Crystal	Space group	System	Functional	Remark	Result
a-GaZnO (Ga:Zn = 5:1)	-	Ga atom (bonded to 5 O; 3.70 Å from the defect) at an O vacancy holding one H (charge -1; as H on metal; the missing O was bonded to 3 Ga and 1 Zn; nearest metals Ga at 1.6 Å, Ga at 1.7 Å, Ga at 2.3 Å, Zn at 2.6 Å and Ga at 3.4 Å)	r2SCAN	not checked against measurements; a learned potential made the glass; metals trap two of the electrons; without the cell's charged background, about 0.2 eV higher per unit of positive charge; with the core hole its sign may differ	initial-state Ga 1s binding-energy shift (relative to its element's mean in the defect-free film) -0.04 eV; initial-state Ga 1s binding-energy shift (relative to the same atom without the defect) -0.07 eV
amorphous Ga-Zn oxide (Ga:Zn = 2:1)	-	Ga atom (with a share of the trapped electrons; neighbours O at 1.88, 1.99, 2.09 and 2.12 Å; nearest metal Ga at 2.52 Å; 2.5 Å from the defect) at interstitial H (charge -1; as a hydroxyl; nearest metals Ga at 2.4 Å, Ga at 2.5 Å, Ga at 2.6 Å, Ga at 2.8 Å and Zn at 3.0 Å)	r2SCAN	such values missed their lab check; a learned potential made the glass; metals trap two of the electrons; includes a lasting rearrangement of the glass	quadrupole coupling C_Q of ⁷¹Ga -22.8 MHz; field-gradient asymmetry η 0.38
wurtzite AlN	P63mc	Ca on Al's site next to Mg on Al's site, charge +1, spin 3/2, about Cs symmetry, nucleus: Mg with 4 N at 1.98 to 2.11 Å, part of the defect, 2.11 Å from the atom with the most spin	r²SCAN on HSE06 geometries	a state with opposed spins is lower; the ground state is unsure; the isotropic part lacks core polarization	isotropic ²⁵Mg hyperfine coupling a 1.53 MHz; axial ²⁵Mg hyperfine coupling b (A∥ = a + 2b) -0.27 MHz
wet-etch reaction in which liquid water breaks the Si-Si bond of silicon modeled as a SiF₃-SiH₂OH cluster	-	3 additional explicit water molecules, pure water, associative pathway, not the lowest one found	PBE0-D3(BJ)/SMD//B3LYP-D4	this method missed its lab check	Gibbs energy barrier at 25 °C (largest rise from the reactants or any minimum reached first) 85.8 kJ/mol
ordered Hf₀.₅Zr₀.₅O₂	Pc, no. 7	substitutional tungsten on the hafnium site complexed with substitutional gallium on the hafnium site (W_Hf–Ga_Hf), polar orthorhombic phase, Hf and Zr in alternate (001) planes, charge -2, spin 3/2, about C1 symmetry, nucleus: Hf with 7 O at 2.04 to 2.26 Å, 3.43 Å from the atom with the most spin	DD-PBE0 on HSE06 geometries	-	net spin on the atom (in its Voronoi cell) 0.007 electrons
cubic GaP	-	substitutional chromium on the gallium site (Cr_Ga), charge 0, spin 3/2, about C3v symmetry, nucleus: Ga with 4 P at 2.35 to 2.36 Å, 3.81 Å from the atom with the most spin, mean of 3 alike	DD-PBE0 on HSE06 geometries	the isotropic part lacks core polarization	isotropic ⁶⁹Ga hyperfine coupling a 13.5 MHz; axial ⁶⁹Ga hyperfine coupling b (A∥ = a + 2b) 0.24 MHz
4H-SiC	-	aluminum interstitial defect (Alᵢ), 4H structure, net charge +1	HSE06 (partly with r²SCAN force constants) + T-matrix	not checked against measurements; the defect's scattering is probably a little low; a charged defect's resonance can depend on the cell's size; from a small supercell, whose images affect the defect strongly	lowest resonant phonon-scattering frequency (sharp or broad, from the scattering phase shifts) 6.0 THz
Re	P63/mmc	F migration by the interstitial mechanism	r²SCAN+rVV10 on rescaled r²SCAN geometries	not checked against measurements; reaching this path from the most stable site may cost more	migration barrier for diffusion in three dimensions (without zero-point energy) 1.57 eV; migration barrier for diffusion in three dimensions (with zero-point energy from r2SCAN) 1.54 eV
bond scission H₂O(a) → OH(a) + H(a) on Mo(321) with an ethylbenzene adlayer of 1.2 molecules/nm²	-	1.67 nm² cell, PhEt: ethylbenzene	r²SCAN+rVV10//rev-vdW-DF2	not checked against measurements	reaction energy (each species adsorbed separately) -1.95 eV
diamond cubic Si	Fd3̄m, no. 227	nitrogen interstitial defect complexed with substitutional sulfur (Nᵢ–S_Si), charge 0, spin 1/2, about Cs symmetry, nucleus: Si with 4 Si at 2.36 to 2.37 Å, 5.91 Å from the atom with the most spin, mean of 2 alike	r²SCAN on HSE06 geometries	the cell is far too small for this state	net spin on the atom (in its Voronoi cell) 0.010 electrons
a-InGaO (In:Ga = 1:1)	-	O atom (bonded to 1 In and 2 Ga; to 1 In and 3 Ga without the defect; 3.75 Å from the defect) at an O vacancy holding two H (charge +2; as one H on metal and a hydroxyl; the missing O was bonded to 3 In and 1 Ga; nearest metals In at 2.0 Å, In at 2.2 Å, Ga at 2.4 Å, In at 2.8 Å and In at 3.8 Å)	HSE06 on r²SCAN geometries	such values missed their lab check; a learned potential made the glass	quadrupole coupling C_Q of ¹⁷O 4.66 MHz
hexagonal BN	-	substitutional oxygen on the nitrogen site complexed with a nitrogen antisite on the boron site (O_N–N_B), at the measured lattice, charge 0, spin 1/2, about Cs symmetry, nucleus: B with 3 N at 1.43 to 1.44 Å, 2.43 Å from the atom with the most spin, mean of 2 alike	HSE06	in a test radical the isotropic part was over 25% off the all-electron value	isotropic ¹¹B hyperfine coupling a 12.8 MHz; axial ¹¹B hyperfine coupling b (A∥ = a + 2b) 2.75 MHz
wurtzite ZnO	P63mc	Na on Zn's site next to S on O's site, charge +3, C1 but nearly Cs symmetry, local vibrational mode: the 3rd highest of 6 found about its light atoms, mostly of atoms other than the defect's S, in a phonon gap	r2SCAN	further local modes may be missing	share of the mode's kinetic energy (on a Na 2.65 Å from the defect's S) 0.49; share of the mode's kinetic energy (on a nearby O) 0.29; share of the mode's kinetic energy (on the defect's S) 0.05
perovskite SrZrO3 with 4 Hf for Zr in 8 formula units	-	one quasi-random cell, stress-free, space group P-1, pseudocubic axes a ≤ b ≤ c	r²SCAN+rVV10	not checked against measurements	lattice constant a 4.083 Å; lattice constant b 4.090 Å; lattice constant c 4.090 Å; volume per formula unit 68.30 Å³; mean bond angle at the anions that join octahedra 156.6 degrees; largest deviation of a cell angle from 90° 0.3 degrees
elementary step Si₃H₈* ⟶ SiH₃SiH₂* + SiH₃* on Mo₃Si(110) (Si termination) precovered with 3.0 CO/nm²	-	A = 1.35 nm²	r²SCAN+rVV10//rev-vdW-DF2	the same calculation in rev-vdW-DF2 missed its lab check on clean surfaces' barriers; an adsorbate has partly split	reverse activation barrier from the separately adsorbed products 1.73 eV
solid W(C9H14N2)(CO)5 (C9H14N2 has SMILES C=CCN1[C-]=[N+](CC=C)CC1)	-	molecular solid, P21/c, 4 f.u. per primitive cell	rev-vdW-DF2	this method missed its lab check on differences between like compounds; this functional's sublimation energies depend on the pseudopotentials	static sublimation energy (no vibrations) 131.0 kJ/mol; sublimation enthalpy at 298 K 125.8 kJ/mol; energy to separate the crystal into unrelaxed molecules 135.2 kJ/mol; energy change of a free molecule on relaxing from its shape in the crystal -4.2 kJ/mol
S-decorated O vacancy close to the interface of HfO₂ on Si(001)	-	0.3 Å from the upper (001) face of Si, interface 1, into amorphous HfO₂	HSE06	one site in one model	net spin moment (charge state 0) 0.00 μB; length of the S atom's shortest bond, to Si (charge state 0) 2.157 Å; intrinsic atomic orbital (IAO) charge of the S atom (charge state 0) -0.40 e
2H-MoTe2 (P63/mmc) with As on 6.25% of the Te sites (1.6×10²¹ cm⁻³)	-	bulk layered crystal, periodic array of neutral dopants, at the undoped r2SCAN+rVV10 lattice, no spin-orbit coupling	TASK on r²SCAN+rVV10 geometries	not checked against measurements; its carriers are neither clearly free nor bound; the valence band edge is ill-defined	calculated mean energy of the impurity band in the gap (above the valence band edge) 0.07 eV; calculated bottom of the impurity band in the gap (above the valence band edge) -0.25 eV; calculated top of the impurity band in the gap (above the valence band edge) 0.46 eV; filling of the impurity band in the gap 50 %; share on As of the impurity band in the gap 8 %; share on As's neighbors of the impurity band in the gap 51 %
Σ7 (0001) twist grain boundary in hcp Ti	-	-	RPBE	not checked against measurements	work of separation 3.24 J/m²
polar tetragonal (P4mm) PbZr₀.₅Ti₀.₅O₃(001) slab between the (001) faces of two short-circuited rhodium electrodes	-	17 cation monolayers, terminated by (Zr,Ti)O₂ planes, ordered alloy, strained fcc Rh fitted to the film, sharp single-domain model	PBEsol on r²SCAN+rVV10 geometries	the same calculation in HSE06 missed its lab check; the electrode is strained by up to 6.0%	electron barrier (interface that the polarization points away from) 1.20 eV; electron barrier (interface that the polarization points toward) 0.33 eV; hole barrier (interface that the polarization points away from) 1.20 eV; hole barrier (interface that the polarization points toward) 2.07 eV
m-HfO₂	-	substitutional zirconium on the hafnium site complexed with substitutional tungsten on the hafnium site (Zr_Hf–W_Hf), charge 0, spin 1, about C1 symmetry, nucleus: Hf with 7 O at 2.04 to 2.25 Å, 3.42 Å from the atom with the most spin	HSE06	-	net spin on the atom (in its Voronoi cell) 0.006 electrons; net d spin on the atom (in its PAW sphere) 0.005 electrons
exchange reaction HfF₄(g) + SnCl₄(g) → HfClF₃(g) + SnCl₃F(g)	-	-	transition-state theory with Eckart tunneling on PW6B95-D3(BJ)//ωB97X-D3(BJ)	not checked against measurements; overstated, as the saddle lies below the reactants	log10 of the rate constant in cm³ molecule⁻¹ s⁻¹ (100 °C, high-pressure limit) -15.8; log10 of the rate constant in cm³ molecule⁻¹ s⁻¹ (200 °C, high-pressure limit) -14.3; log10 of the rate constant in cm³ molecule⁻¹ s⁻¹ (300 °C, high-pressure limit) -13.8; log10 of the rate constant in cm³ molecule⁻¹ s⁻¹ (400 °C, high-pressure limit) -13.7
hydroxylated α-Al₂O₃(0001) surface with 15.3 bridging OH groups per nm²	-	Cl atom (in Cl2Hf; bonded to Hf; one of 2 alike) of the adsorbed product of the step O-H* + O-HfCl3* → (O)2HfCl2* + HCl (earlier: HfCl4 binds at O-H and loses Cl as HCl), adsorption density 0.73 nm⁻²	PBEsol ΔSCF on r²SCAN+rVV10 geometries	not checked against measurements; the product may have lower forms	core-level Cl 2p3/2 binding-energy shift (relative to Cl bonded to Hf in gaseous HfCl4) -3.44 eV
Ru(0001) with a quarter monolayer of atomic oxygen adsorbed at hcp hollows in a (2×2) arrangement	-	C atom (bonded to 3 H and C; one of 6 alike) of intact adsorbed SiH2(NHtBu)2, adsorption density 0.57 nm⁻²	r²SCAN ΔSCF on r²SCAN+rVV10 geometries	its lab check passed, but had no case like this; at best metastable, as a reacted form is lower	core-level C 1s binding energy (from the Fermi level, calibrated to one measured line) 284.33 eV
single nickel atom on the (100) face of iridium	-	-	transition-state theory on PBEsol with r²SCAN+rVV10's prefactor	the same calculation in r2SCAN+rVV10 missed its lab check on barriers; functionals disagree on its spin; the prefactor is assumed, and may be tenfold off	rate per path of exchange with a surface atom (25 °C) 1.8e-12 s⁻¹; rate per path of exchange with a surface atom (100 °C) 1.4e-07 s⁻¹; rate per path of exchange with a surface atom (250 °C) 0.052 s⁻¹; rate per path of exchange with a surface atom (400 °C) 64 s⁻¹
Cr at the W site of a free-standing 2H-phase Janus WSSe monolayer	-	-	HSE06	a hybrid suits the metal reservoir poorly; not checked against measurements	formation energy when neutral (from bcc Cr and bcc W) 1.40 eV
gaseous CO	-	name: carbon monoxide	binary-encounter-Bethe (BEB) theory on G0W0 levels//ωB97X-D3(BJ)	not checked against measurements	total electron-impact ionization cross section at 15 eV 0.0389 Å²; total electron-impact ionization cross section at 20 eV 0.431 Å²; total electron-impact ionization cross section at 30 eV 1.37 Å²; total electron-impact ionization cross section at 50 eV 2.31 Å²; total electron-impact ionization cross section at 70 eV 2.65 Å²; total electron-impact ionization cross section at 100 eV 2.75 Å²
bare Ge(001) slab with the (2×1) reconstruction	-	band of the antisymmetric Ge-H stretch of GeH3 bonded to Ge (2 modes per cell) at the reacting site after the step GeH4(g) → GeH3* + H* (at the two atoms of one dimer (bare Ge and bare Ge)), simulation cell of 2.6 nm²	r²SCAN+rVV10	not checked against measurements; the product may have lower forms	infrared intensity (per cell, field normal to the surface) 16 km/mol
amorphous In-Zn oxide (In:Zn = 1:3)	-	O atom (of a hydroxyl; neighbours Zn at 2.09 Å (which has 4 O), In at 2.19 Å (6 O), In at 2.34 Å (6 O); H at 0.986 Å; 0.99 Å from the defect) at interstitial H (charge +1; as a hydroxyl; nearest metals Zn at 2.4 Å, Zn at 2.4 Å, Zn at 2.6 Å, In at 2.6 Å and In at 2.9 Å)	HSE06 on r²SCAN geometries	such values missed their lab check; a learned potential made the glass	quadrupole coupling C_Q of ¹⁷O -5.26 MHz; field-gradient asymmetry η 0.45
gaseous RuO2(OH)	-	name: hydroxodioxoruthenium	G0W0@ωB97X-D3(BJ)//ωB97X-D3(BJ)	not checked against measurements	binding energy of occupied level 1 (counted from the highest, with levels of like energy grouped) 10.2 eV; binding energy of occupied level 2 (counted from the highest, with levels of like energy grouped) 10.3 eV; binding energy of occupied level 3 (counted from the highest, with levels of like energy grouped) 10.4 eV; binding energy of occupied level 4 (counted from the highest, with levels of like energy grouped) 12.2 eV; binding energy of occupied level 5 (counted from the highest, with levels of like energy grouped) 12.5 eV; binding energy of occupied level 6 (counted from the highest, with levels of like energy grouped) 12.8 eV
unfunctionalized RuO₂(110)	-	ordered monolayer of the amine C12H27N (R-NH2 → RNH2*, R = dodecyl), 3.4 molecules per square nanometre, with 2 in the computational cell	rev-vdW-DF2	not checked against measurements; r2SCAN+rVV10's magnetism here may be an artefact	work function of the uncoated surface 5.68 eV
SiO₂ on the basal planes of 4H-SiC	-	Si atom (bonded to 3 C at 1.87 to 1.98 Å; 1.9 Å from the defect's centre; 3.1 Å into the 4H-SiC from the interface at the Si face (0001) of 4H-SiC) at a C vacancy (charge 0; 1.3 Å into the 4H-SiC from the interface at the Si face (0001) of 4H-SiC) in a stack	HSE06 ΔSCF	atoms' shifts narrowly missed their lab check; one small model of the interface; atoms move off their sites; the frozen core made Si's shifts 12% too large in test molecules	core-level Si 2p binding-energy shift (relative to the mean line inside the 4H-SiC without the defect) -0.51 eV